DFT results

DFT-PBE gives TaNb2CN2 (space group P3m1) an average DOS within approximately ±0.4 eV of the Fermi level of 0.396 states/eV per atom.
WC gives Co₃Fe (space group Fm-3m, No. 225) an average DOS within approximately ±0.4 eV of the Fermi level of 1.262 states/eV per atom, a spin polarization near the Fermi level of -73.28 % and a largest atomic spin magnetic moment of 2.663 μB.
DFT (LDA) gives Br substituting for Te in SnPtS2Te2 (space group P2/m) (25% Br) an average DOS within approximately ±0.4 eV of the Fermi level of 0.340 states/eV per atom.
DFT-PBE gives neutral antisite antimony on the gallium sublattice (SbGa) (7-fold site) in Ga₈AuSb (space group C2, No. 5) (cell size N_atoms = 30) an average DOS within approximately ±0.4 eV of the Fermi level of 0.402 states/eV per atom.
TPSS gives substitutional tin on the arsenic site (SnAs) in B1 LaAs (25% Sn doping) (remark: doubtful) an average DOS within approximately ±0.4 eV of the Fermi level of 0.432 states/eV per atom.
r2SCAN+rVV10 gives Li7Pb2 (space group Cmmm) an average DOS within approximately ±0.4 eV of the Fermi level of 0.172 states/eV per atom.
r2SCAN+rVV10 gives IrRuBr₆ (space group P-31m, No. 162) an average DOS within approximately ±0.4 eV of the Fermi level of 0.321 states/eV per atom.
DFT-PBEsol predicts that substitutional aluminum on the cadmium site (AlCd) in PbCdLi₂ (space group Fm-3m, No. 225) (1/8 substitution) (remark: doubtful) has an average DOS within approximately ±0.4 eV of the Fermi level of 0.262 states/eV per atom.
DFT-PBEsol gives the neutral oxygen vacancy (VO) (site 3 of 6) in Mn₂CaSi₄O₁₂ (space group C2, No. 5) (cell size N_atoms = 38) an average DOS within approximately ±0.4 eV of the Fermi level of 0.097 states/eV per atom, a spin polarization near the Fermi level of 99.84 %, a total spin magnetic moment of the cell of 16 μB and a largest atomic spin magnetic moment of 3.217 μB.
SCAN predicts that Hf2SeTe3 (space group P3m1) has an average DOS within approximately ±0.4 eV of the Fermi level of 0.274 states/eV per atom.
DFT-PBE predicts that a neutral N interstitial in FeSi2 (space group P4/mmm) (24-atom cell) has an average DOS within approximately ±0.4 eV of the Fermi level of 0.381 states/eV per atom.
optB88-vdW predicts that ZnNi₄La (space group P-6m2, No. 187) (remark: doubtful) has an average DOS within approximately ±0.4 eV of the Fermi level of 0.740 states/eV per atom.
DFT-PBEsol gives NbTa₃C₂N₂ (space group I4/mmm, No. 139) an average DOS within approximately ±0.4 eV of the Fermi level of 0.373 states/eV per atom and an energy of mixing ΔE_mix (reference states: Nb₂CN and Ta₂CN, both in space group P4/mmm) of 2.580 meV per atom.
GFN1-xTB (tight binding) predicts that substitutional phosphorus on the silicon site (PSi) (next to 2 C) in Si₂CGe (space group Pmm2, No. 25) (1/16 substitution) has an average DOS within approximately ±0.4 eV of the Fermi level of 0.153 states/eV per atom.
DFT-PBE predicts that MoWC (space group P2₁2₁2, No. 18) has an average DOS within approximately ±0.4 eV of the Fermi level of 0.520 states/eV per atom.
DFT (LDA) predicts that WSiC₂ (space group R3m, No. 160) has an average DOS within approximately ±0.4 eV of the Fermi level of 0.403 states/eV per atom.
DFT-PBEsol predicts that Ti3MoSi8 (space group C2) has an average DOS within approximately ±0.4 eV of the Fermi level of 0.422 states/eV per atom.
LAK gives a neutral C vacancy in Ti2HfCN2 (space group P-3m1) (24-atom cell) an average DOS within approximately ±0.4 eV of the Fermi level of 0.310 states/eV per atom.
DFT-PBE gives substitutional sulfur on the carbon site (SC) in W₃Ta₂CN₄ (space group P-6m2, No. 187) (1/4 substitution) an average DOS within approximately ±0.4 eV of the Fermi level of 0.374 states/eV per atom.
DFT-PBEsol predicts that substitutional aluminum on the indium site (AlIn) in InAu₂Lu (space group Fm-3m, No. 225) (1/8 substitution) has an average DOS within approximately ±0.4 eV of the Fermi level of 0.362 states/eV per atom.
optB88-vdW predicts that MoWN₂ (space group Pmc2₁, No. 26) has an average DOS within approximately ±0.4 eV of the Fermi level of 0.389 states/eV per atom.
DFT-r2SCAN predicts that substitutional platinum on the ruthenium site (PtRu) in 6H-Ru₂Ba₃LiO₉ (1/4 substitution) (remark: not the ground state; doubtful) has an average DOS within approximately ±0.4 eV of the Fermi level of 0.317 states/eV per atom and a spin polarization near the Fermi level of 88.87 %.
DFT-r2SCAN predicts that MoW₂ (space group Fmmm, No. 69) has an average DOS within approximately ±0.4 eV of the Fermi level of 0.479 states/eV per atom.
r2SCAN+D3(BJ) predicts that TiMoSe₂Te₂ (space group P3m1, No. 156) has an average DOS within approximately ±0.4 eV of the Fermi level of 0.309 states/eV per atom.
PBE+D3 gives GaIn₂Sb₃ (space group P3m1, No. 156) (remark: doubtful) an average DOS within approximately ±0.4 eV of the Fermi level of 0.051 states/eV per atom.
DFT-PBE gives neutral antisite tungsten on the titanium sublattice (WTi) in Al₄WTi (space group Amm2, No. 38) (cell size N_atoms = 36) an average DOS within approximately ±0.4 eV of the Fermi level of 0.599 states/eV per atom.
DFT-PBE predicts that a neutral N-on-C antisite in Nb2CN (space group Imm2) (32-atom cell) has an average DOS within approximately ±0.4 eV of the Fermi level of 0.470 states/eV per atom.
GFN1-xTB (tight binding) predicts that GeSi₉C₂ (space group P3m1, No. 156) has an average DOS within approximately ±0.4 eV of the Fermi level of 0.072 states/eV per atom, a polycrystalline shear modulus in the Voigt-Reuss-Hill approximation of 39.95 GPa, an E_VRH of 104.4 GPa, a c11 of 134.3 GPa, a c12 of 66.75 GPa and a c13 of 51.17 GPa.
TPSS predicts that a neutral Ir vacancy in TiIrSi2 (space group P21/m) (32-atom cell) has an average DOS within approximately ±0.4 eV of the Fermi level of 0.505 states/eV per atom.
DFT-PBE predicts that the neutral tellurium vacancy (VTe) in Nb₅Te₄ (space group I4/m, No. 87) (cell size N_atoms = 27) has an average DOS within approximately ±0.4 eV of the Fermi level of 0.669 states/eV per atom.
DFT-PBE predicts that YB₁₂ (space group Fm-3m, No. 225) (remark: doubtful) has an average DOS within approximately ±0.4 eV of the Fermi level of 0.076 states/eV per atom.
optB86b-vdW predicts that Pt₃Co₂Ru₂Ge₂Si₂ (space group P3m1, No. 156) has an average DOS within approximately ±0.4 eV of the Fermi level of 0.767 states/eV per atom, a spin polarization near the Fermi level of -24.84 % and a largest atomic spin magnetic moment of 1.329 μB.